Calculated properties

With PET-MAD-S 1.6 (machine-learned potential), we obtain for a neutral vacancy on the La sublattice (site 2 of 2) in ScYLa2 (Cm, No. 8) (36-atom supercell, elemental reference states) a defect formation energy of 1.38 eV.